unsupported (001) nanosheet comprising 6 cationic layers of orthorhombic Pca21-Hf<sub>0.5</sub>Zr<sub>0.5</sub>O<sub>2</sub>, polar axis c, Hf and Zr in alternate planes, 1×2 cell, with 2 × (OH⁻ added on the positive face and H⁺ added on the negative face), doped with 1 Sr for Hf and 1 O vacancy per 53 Å² cell, dopants in the outermost cation layer at the polarization's positive face / LDA on r2SCAN+rVV10 geometries (remark: not checked against measurements; includes a lasting rearrangement of the host) / solution energy E<sub>sol</sub> referenced to NaCl-type SrO and monoclinic HfO<sub>2</sub> -1.285 eV per Sr